Crystal & Space group & Theory & Result \\
\hline
(SCl$_{3}$)(ICl$_{4}$) & Cm, no. 8 & r2SCAN+D4 & energy of formation -0.3 eV/atom \\
Na$_{2}$MnP & P4/nmm, no. 129 & a learned potential & height above the crystal of the lowest other structure that a search finds, as a learned potential, and not DFT, relaxes both 68 meV per atom \\